Simulation summary

Within ensemble Monte Carlo (on r2SCAN's valleys corrected by HSE06), ZnGeAsP [I212121] is found to have a drift velocity of electrons at 100 kV/cm of 0.67 10⁷ cm/s.